Computed values

Calculations on Ti15In6BiAs2 (Fmmm, orthorhombic) with PET-OMAD-S (machine-learned potential) yield a G_VRH of 36.80 GPa, a VRH Young's modulus of 99.32 GPa, a highest Γ-point phonon frequency of the simulation cell of 272.6 1/cm, an alloy formation enthalpy from the I4/mmm parent compounds Ti5In2Bi and Ti5In2As of 8.292 meV/atom, a Hill-averaged Poisson ratio of 0.349 and a longitudinal wave velocity of the polycrystalline aggregate of 4.751 km/s.
With PET-MAD-S 1.6 (machine-learned potential), we obtain for TaNb2Al (P4/mmm) a G_VRH of 54.56 GPa, a VRH Young's modulus of 145.9 GPa, a C11 of 185.7 GPa, a C12 of 132.8 GPa, a C13 of 120.3 GPa and a C33 of 229.0 GPa.